First-principles data

compound & symmetry & case & method & mean separation of the defect's sulfur atom from 3 neighbouring gallium atoms [Å] \\
\hline
wurtzite GaN & P6_3mc & (Sc_{Ga}–S_{N}) defect complex, q = +1, C3v & HSE06 at r2SCAN's lattice & 2.248 \\